Simulation summary

detailed balance with unit sticking on rev-vdW-DF2 gives SiCl3F adsorbed on Si-terminated Mo5Si3(110) (remark: this method missed its lab check on binding energies) a log10(k_des/s⁻¹) at 200 °C of 12.6, a log10(k_des/s⁻¹) at 300 °C of 13.1 and a log10(k_des/s⁻¹) at 400 °C of 13.4.
ωB97M-V//ωB97X-D3(BJ) gives dissociative electron ionisation of an isolated SiH2Cl molecule giving neutral SiH2, Cl⁺ and 2 outgoing electrons (remark: not checked against measurements) an Eth (thermochemical, 0 K) of 16.59 eV.
scalar-relativistic Hartree-Fock predicts that the Te + Lu system (two neutral atoms in free space) (lowest potential curve found, separated-atom asymptote set to zero) (remark: not checked against measurements) has an interaction energy at a separation of 0.4 Å of 8126.8 eV, an interaction energy at a separation of 0.45 Å of 5581.5 eV, an interaction energy at a separation of 0.5 Å of 3955.3 eV, an interaction energy at a separation of 0.6 Å of 2145.5 eV, an interaction energy at a separation of 0.7 Å of 1229.2 eV and an interaction energy at a separation of 0.8 Å of 726.7 eV.
r2SCAN+rVV10 predicts that the reaction HfCp2Me2 → Hf(C5H5)2Me* + Me* (with further changes of bonds; HfCp2Me2 = bis(cyclopentadienyl)dimethylhafnium) on bare C54-TiSi2(001) (1.57 nm² cell) (remark: not checked against measurements; other bonds change too; the slab has a lower form) has an adsorbed-product state energy with respect to the isolated reactants of -1.21 eV.
HSEsol gives the V_Zn–H_i complex in ZnO (charge-state-specific ground-state geometry) (remark: not checked against measurements) a trap level Et − Ev (0/-1) of 0.58 eV, a shift per unit pressure of the (0/-1) defect level measured from the valence band edge, ET − EV of -12 meV/GPa and a shift per unit pressure of the (0/-1) trap depth measured from the conduction band edge, EC − ET of 26 meV/GPa.
optB88-vdW//rev-vdW-DF2 gives the dissociation AlH2(acac)* → AlH2* + acac* on the Al/Rh-terminated RhAl(110) surface (acac: acetylacetonate) (remark: the same calculation in rev-vdW-DF2 missed its lab check; the barrier may be too low, as DFT didn't follow the whole path) a reaction barrier measured from the adsorbed reactant of 3.54 eV and an ETS − E(gas-phase reactant) of 0.47 eV.
ωB97M-V/C-PCM//B3LYP-D4 with no outer waters and a literature proton hydration energy predicts that the aqueous equilibrium [TiO(SO4)(H2O)4] + HSO4⁻ + H⁺ ⇌ [Ti(SO4)2(H2O)4] + H2O (ligand, in any protonation state: sulfate) (remark: not checked against measurements, and ωB97M-V/SMD's mean absolute error on binding constants is 8.1 log units) has a decadic logarithm of Keq at 25 °C of -8.6.
r2SCAN-D4//ωB97X-D3(BJ) predicts that the gas-phase dissociative electron attachment e⁻ + Pd(allyl)F → Pd(allyl) + F⁻ (remark: not checked against measurements) has an Eth (thermochemical, 0 K) of 1.40 eV.
ωB97M-V/SMD//B3LYP-D4 predicts that Hf-N scission by HF2⁻ at an oxidized Hf nitride surface (aqueous, cluster model Hf(OH)3-NH2) (3 additional explicit water molecules, 1 M etchant, pathway in which the metal first binds the incoming group) (remark: this method missed its lab check; the metal has fewer neighbors than in many solids, so may react far more easily than its film; the metal may hold too few waters; ωB97M-V's barriers on metals are below measured ones) has an activation free energy at 25 °C (largest rise from the reactants or any earlier minimum) of 53.0 kJ/mol and a log10 of the per-bond transition state theory rate in s⁻¹ at 25 °C in 1 M etchant of 3.5.
ωB97M-V//ωB97X-D3(BJ) predicts that the gas-phase dissociation Zr(iPr)Cl3⁺ → ZrCl3⁺ + iPr (remark: not checked against measurements) has a dissociation energy (T = 0 K) of 2.05 eV.
PBEsol ΔSCF on r2SCAN+rVV10 geometries predicts that a C atom (bonded to 3 H and Si; one of 2 alike) of intact adsorbed SiMe2(NMe2)2 on clean (110)-oriented RuAl surface (surface coverage 1.00 nm⁻²) (remark: not checked against measurements; the hole is probably overscreened in this small cell) has a binding-energy shift ΔEB of the C 1s level from that of C bound to 3 H and Si in gaseous (CH3)2Si[N(CH3)2]2 after addition of the adsorbate-free surface's work function φ of -0.34 eV.
PBE0-D3(BJ)//ωB97X-D3(BJ) gives the reaction Mo(C6H6)(CO)2(g) + e⁻ → Mo(CO)2⁺(g) + C6H6(g) + 2e⁻ (remark: not checked against measurements) an Eth (thermochemical, 0 K) of 9.97 eV.